Task: estimate the DD-RSH-CAM result for substitutional Ni on the Si site in 4H-SiC (at the 2b Wyckoff position with 4 C nearest neighbours, average distance 1.89 Å) (remark: this method missed its lab check on levels).
Answer: emission width at 300 K (hole capture at charge -2) 0.44 eV